crystal	system	functional	remark	thermodynamically stable charge state with the Fermi level at the Si valence band maximum [e]	defect charge state with the Fermi level at the Si conduction band edge [e]
H_i in the interfacial region of SiO2 on Si(111)	within amorphous SiO2, 2.0 Å off interface 1, attached to 1 O in charge state q = +1, to 1 Si in charge state q = -1	HISS	one site in one model; shallow levels aren't counted; its rebonding leaves an atom further out short of a bond; the defect moves or rebonds away from this site; its depth differs with its charge	1	-1